- H adatom on Mo(321) already carrying 2.7 CH₂CHCH₂ species/nm², slab area 1.11 × 10⁻¹⁴ cm² per cell: rev-vdW-DF2 shortest bond from adsorbate H to surface Mo 1.92 Å
- alpha-aluminum(III) oxide, Mg–Ga defect pair (Mg_Al–Ga_Al), charge -1, atom: Ga with 6 O at 1.87 to 2.10 Å, part of the defect: PBEsol ΔSCF on r2SCAN geometries (remark: such values missed their lab check, which had only other elements) core-level Ga 2p binding-energy shift (relative to Ga on Al's site at charge 0) -0.49 eV
- amorphous In-Zn oxide (In:Zn = 2:1), O atom (bonded to 4 In; 3.88 Å from the defect) at interstitial H (charge -1; as a hydroxyl; nearest metals In at 2.4 Å, In at 2.6 Å, Zn at 2.7 Å, Zn at 2.7 Å and In at 2.8 Å): LAK on r2SCAN geometries (remark: such values missed their lab check; a learned potential made the glass; it may ionize in a larger cell; metals trap two of the electrons, and in HSE06 such forms are almost never as stable as charge +1) quadrupole coupling C_Q of ¹⁷O 1.66 MHz
- α-SnO (P4/nmm), Y on Sn's site, charge +1, atom: Sn with 4 O at 2.18 to 2.22 Å, 3.8 Å from the defect: PBEsol ΔSCF on r2SCAN geometries (remark: such values missed their lab check, which had only other elements) core-level Sn 3d binding-energy shift (relative to the perfect crystal) 0.30 eV
- cubic AlGa₇As₈ (F4̄3m, No. 216), Mo on the Al site (Mo_Al), ordered phase of the alloy: hybrid DFT (HSE06) (remark: a charge may not be stable) zero phonon line (hole capture at charge 0) 0.95 eV, relaxation energy (hole capture at charge 0) 0.17 eV, mean phonon energy (hole capture at charge 0) 22 meV, lower bound on the Huang Rhys factor (hole capture at charge 0) 7.8, classical barrier to nonradiative capture (hole capture at charge 0) 0.87 eV, emission peak if radiative (hole capture at charge 0) 0.78 eV
- nitrogen incorporated in place of oxygen in an amorphous oxide of In, Ga and Zn in the atomic ratio 2:2:1, on a threefold O site with Ga (1.85, 1.86 Å) and In (2.25 Å) neighbors in the defect-free host, Fermi energy at the conduction band edge, with respect to ½N₂ and ½O₂: HISS (remark: a learned potential made the glass; not checked against measurements, and a related check on crystals missed; one site in one model; includes a lasting rearrangement of the glass) formation energy (charge -1) 3.91 eV
- anatase TiO2 (I41/amd) with Sb on 1.56% of the Ti sites (4.6×10²⁰ cm⁻³), periodic array of neutral dopants, at the undoped r2SCAN lattice: DFT (r2SCAN) (remark: the same calculation in HSE06 missed its lab check) change from spin-orbit coupling in the optical effective mass (undoped host with as many electrons in rigid bands) 0.0 %
- cubic scandium sesquioxide (Ia3̄, No. 206), interstitial In (Inᵢ) diffusion, path: the lowest for long-range travel, charge +1: DFT-PBEsol (remark: a rival form or path lies close; not checked against measurements) lowest principal value of the saddle's elastic dipole less the ground state's orientation average (positive if it expands the crystal) 7.1 eV, middle principal value of the saddle's elastic dipole less the ground state's orientation average (positive if it expands the crystal) 9.7 eV, highest principal value of the saddle's elastic dipole less the ground state's orientation average (positive if it expands the crystal) 13.9 eV
- a-GaZnO (Ga:Zn = 5:1), O atom (bonded to 3 Ga; 3.59 Å from the defect) at an O vacancy holding one H (charge -1; as H on metal; the missing O was bonded to 3 Ga; nearest metals Ga at 1.5 Å, Ga at 1.5 Å, Ga at 1.8 Å, Ga at 3.3 Å and Ga at 3.5 Å): DFT (r2SCAN) (remark: not checked against measurements; a learned potential made the glass; metals trap two of the electrons; without the cell's charged background, about 0.2 eV higher per unit of positive charge; with the core hole its sign may differ) initial-state O 1s binding-energy shift (relative to its element's mean in the defect-free film) -0.07 eV, initial-state O 1s binding-energy shift (relative to the same atom without the defect) -0.09 eV
- aqueous hydrolysis of the germanium model compound Ge(GeH₃)(OH)₂-GeH₃ at the Ge-Ge bond, alt. to lowest path found, direct mechanism with no adduct intermediate, pure H₂O, 6 additional explicit H₂O: ωB97M-V/C-PCM//B3LYP-D4 (remark: this method missed its lab check; ωB97M-V's barriers for Ge and SiGe are far above those from measured etch rates) Gibbs energy barrier at 25 °C (largest rise from the reactants or any minimum reached first) 137.6 kJ/mol
- Ti(CH₃)Cl₃* dissociation to Ti(CH₂)Cl₃* + H* over Cl-precovered (10.3 nm⁻²), Si-terminated C54-TiSi₂(111), slab area 1.36 × 10⁻¹⁴ cm² per cell: optB88-vdW//rev-vdW-DF2 (remark: the same calculation in rev-vdW-DF2 missed its lab check on clean surfaces' barriers; the surface itself rearranges; the layer rearranges into a lower form than its reference; it may split as it lands; the layer has a lower arrangement that the search missed; counts from the reactant's rearranged layer; the top may be too high, as its layer is in a higher form than the reactant's; may include a further rebuilding of the surface) activation barrier from the adsorbed reactant 1.84 eV
- α-quartz silicon(IV) oxide (P3₂21, No. 154), O–P defect pair (Oᵢ–P_Si), total magnetic moment 1 μB for q = 0 and 0 μB for q = -1, metastable configuration at q = 0: DFT (r2SCAN) (remark: such values missed their lab check) relaxation energy (charge -1, from the geometry of charge 0) 2.22 eV
- aqueous cleavage of the Ga-O bond of Ga(OH)2(H2O)-OZn(OH)(H2O)2 (a cluster model of an oxide of In, Ga, Zn or Sn, such as IGZO or ITO) by H2O2 (keeping its O-O bond), plus 3 explicit H2O, etchant conc. 1 M, route beginning with attachment of the incoming group to the metal: PBE0-D3(BJ)/SMD//B3LYP-D4 (remark: this method missed its lab check; the metal has fewer neighbors than in many solids, so may react far more easily than its film; the metal may hold too few waters; ωB97M-V's barriers on metals are below measured ones; forms with a further bridge, which can be much lower, were left out) log10 of the Eyring rate per bond in s⁻¹ (25 °C, 1 mol/L of etchant) 3.7
- zircon-type ZrSiO₄, Ag on the Si site (Ag_Si), growth conditions chosen to minimise the dopant's formation energy, chemical potentials of 0 eV (Ag) and -7.11 eV (Si) referenced to the elements: r2SCAN with HSE06 band edges (remark: not converged with the cell's size; not checked against measurements) formation energy with Fermi level in mid gap 4.14 eV
- a-In–Ga–Zn–O with cation ratio In:Ga:Zn = 1:1:2, Zn atom (bonded to 4 O; 3.90 Å from the defect) at an O vacancy holding one H (charge -1; as H on metal; the missing O was bonded to 1 Ga and 2 Zn; nearest metals Zn at 1.6 Å, Ga at 1.7 Å, Zn at 2.1 Å, Zn at 3.2 Å and Ga at 3.3 Å): HSE06 on r2SCAN geometries (remark: such values missed their lab check; a learned potential made the glass; it may ionize in a larger cell; metals trap two of the electrons, and in HSE06 such forms are almost never as stable as charge +1) quadrupole coupling C_Q of ⁶⁷Zn -32.0 MHz
- wurtzite ZnO with S on 8.33% of the anion sites, stress-free, Zn48O44S4 cell, single domain: hybrid DFT (HSE06) (remark: not checked against measurements) piezoelectric constant e33 1.10 C/m², piezoelectric constant e31 -0.52 C/m², piezoelectric constant e15 -0.41 C/m², piezoelectric constant e31,f of a clamped film -1.02 C/m²
- CH₃-terminated Si(111) (one CH₃ per surface Si atom), N atom (in N2O; bonded to N and O) of reacted N2O (turned into CH3N2O (with CH3 from the slab, on Si)), coverage 0.87 × 10¹⁴ cm⁻²: HSE06 ΔSCF on r2SCAN+rVV10 geometries (remark: other products may be lower; less sure, as electrons probably drifted into a level that the hole pulls down) core-level N 1s binding energy (from the vacuum level of the adsorbate-free surface, calibrated to one measured line) 405.08 eV
- polar orthorhombic (Pca21) Hf0.5Zr0.5O2 with Al on 6.25% of the cation sites and Cl on 3.12% of the anion sites, stress-free, one quasi-random Hf15Zr15Al2O62Cl2 cell: hybrid DFT (HSE06) (remark: not checked against measurements) theoretical band gap (counting any defect levels) 5.60 eV
- the second intermediate in the aqueous cleavage of the Si-Si bond of Si(OH)3-SiH2PH2 (a cluster model of phosphorus-doped silicon) by OH⁻, 3 further explicit waters, etchant at 1 mol/L, associative path; at this point: with the bond broken and a new group on the center: B3LYP-D4/C-PCM Si-Si distance (bond to the leaving group) 4.159 Å
- tetragonal Al₂SbAs (P4̄m2, No. 115), Na on the Al site (Na_Al), ordered phase of the alloy: hybrid DFT (HSE06) (remark: spin-orbit coupling matters here, and is left out; may be too deep) transition level above valence band (0/-1) 0.28 eV, transition level below conduction band (0/-1) 1.06 eV, transition level above valence band (-1/-2) 0.86 eV, transition level below conduction band (-1/-2) 0.49 eV
- LaF₃(0001) slab, ligand transfer F* + BCl3 → Cl* + BFCl2, which hands Cl to a top La atom (originally bonded to 9 F; already with 2 Cl in place of as many F), periodic surface cell, 1.33 nm² in area: transition-state theory on rev-vdW-DF2//r2SCAN+rVV10 (remark: r2SCAN+rVV10 missed its lab check on barriers; other bonds change too; the products lie above the transition state; the saddle may be that of another motion) log10 of the rate constant of crossing the barrier in s⁻¹ (from the adsorbed state, 150 °C) 9.7, log10 of the rate constant of crossing the barrier in s⁻¹ (from the adsorbed state, 250 °C) 10.2, log10 of the rate constant of crossing the barrier in s⁻¹ (from the adsorbed state, 350 °C) 10.6
- the reaction MoO(HCl)(NH2)Cl3* → MoO(NH2)Cl3* + HCl* on Mo/N-terminated β-Mo2N(001): r2SCAN+rVV10//rev-vdW-DF2 (remark: this method puts whole depositions too far uphill) reaction energy (each species adsorbed separately) -2.01 eV
- SiH₃SiH₂* on CoSi₂(111) (Si-terminated) with 5.4 Co per nm² pre-adsorbed, slab area 1.12 × 10⁻¹⁴ cm² per cell: r2SCAN+rVV10//rev-vdW-DF2 (remark: the same calculation in rev-vdW-DF2 missed its lab check on clean surfaces; may include the slab's own magnetism; a bond is so stretched that an adsorbate may be little more than its pieces) change in adsorption energy from the clean surface (positive if weaker) -1.40 eV
- 2H-MoTe₂ (space group P63/mmc) with Tc replacing 4.17% of the Mo atoms (5.4×10²⁰ cm⁻³), bulk, neutral dopants in a periodic supercell, pristine r2SCAN+rVV10 lattice constants, C2v site symmetry, SOC neglected: LAK on r2SCAN+rVV10 geometries (remark: not checked against measurements; another form is close in energy, and other methods may prefer it) energy of the conduction valley at K relative to the band edge (undoped host) 0.172 eV, change on doping in the energy of the conduction valley at K relative to the band edge 0.007 eV, depth of the valence valley at K below the valence band edge (undoped host) 0.025 eV, change on doping in the depth of the valence valley at K below the valence band edge -0.010 eV
- diamond (110) (H-terminated apart from the reacting site), reaction H(g) + SiH2Cl* → SiH2* + HCl(g) (abstraction by a radical) at a surface C atom, neighbouring C site occupied by H, cell area 1.07 nm²: rev-vdW-DF2//r2SCAN+rVV10 (remark: not checked against measurements) adsorption energy before reaction (negative if bound) -0.12 eV, reaction energy (from the separated reactants to the separated products) -0.18 eV, reaction energy (from the separated reactants to the adsorbed products, before desorption) -0.35 eV, desorption energy of the gaseous product 0.16 eV
- interstitial Ga near the interface of amorphous HfO2 on amorphous In3GaZn2O8, 0.1 Å into the amorphous HfO2 from interface 2, bonded to 5 O at charge +3, Fermi level at the VBM of amorphous In3GaZn2O8, against α-Ga: HISS (remark: one site in one model; includes a wider rearrangement of the stack; not converged with the cell's size; a hybrid's energy for a metal is a doubtful reference; not checked against measurements) formation energy (charge +3) -10.02 eV
- In vacancy near the interface of pseudomorphic In₀.₅Ga₀.₅As on InP(001), 5.1 Å from interface 1 on the In₀.₅Ga₀.₅As side, site with 4 As neighbors: hybrid DFT (HSE06) (remark: one site in one model) net spin moment (charge state -2) 1 μB, shortest distance across the vacancy, As-As (charge state -2) 3.54 Å, largest Hirshfeld spin of one atom, on As (charge state -2) 0.52 μB
- cubic ruthenium monosilicide (RuSi) (Pm3̄m, No. 221), Mo diffusing by the vacancy mechanism, replacing ruthenium, with a ruthenium-site vacancy as its partner: RPBE on r2SCAN geometries (remark: not checked against measurements; an upper bound; activation energies built on it missed their lab check) migration barrier (in all three dimensions) 3.17 eV, top of the highest hop in which the guest moves (above the lowest guest-vacancy pair) 3.10 eV
- MoCl₅ + PH₃ → Mo(PH₂)Cl₄ + HCl (gas-phase protonolysis): transition-state theory with Eckart tunneling on ωB97M-V//ωB97X-D3(BJ) (remark: this method missed its lab check on rates) log10 of the reaction probability per collision (100 °C, high-pressure limit) -12.8, log10 of the reaction probability per collision (200 °C, high-pressure limit) -11.1, log10 of the reaction probability per collision (300 °C, high-pressure limit) -10.0, log10 of the reaction probability per collision (400 °C, high-pressure limit) -9.2
- orthorhombic antipolar ZrO₂ (space group No. 61, Pbca) containing tin on 6.25% of its cation sites, coherent with the (111) plane of the polar phase at +2% biaxial strain, in its own most stable orientation, one SQS supercell (Zr₃₀Sn₂O₆₄): DFT (LDA) (remark: not checked against measurements) energy relative to the polar Pca21 film 1.9 meV per formula unit
- gaseous BMe3(PMe3), name: trimethyl(trimethylphosphine)boron: binary-encounter-Bethe (BEB) theory on Hartree-Fock orbitals with an ωB97M-V threshold (remark: not checked against measurements) electron energy at the peak of the ionization cross section 72 eV
- amorphous Al2O3 on amorphous InGaZnO4, O atom (bonded to 3 Al at 1.73 to 1.95 Å; 3.0 Å from the defect's centre; 3.1 Å into the amorphous Al2O3 from the interface) at an O vacancy with added Cl (charge +1; 2.1 Å into the amorphous Al2O3 from the interface) in a stack: r2SCAN ΔSCF on HSE06 geometries (remark: atoms' shifts narrowly missed their lab check; one small model of the interface; includes a wider rearrangement of the stack) core-level O 1s binding-energy shift (relative to the same atom without the defect) 0.70 eV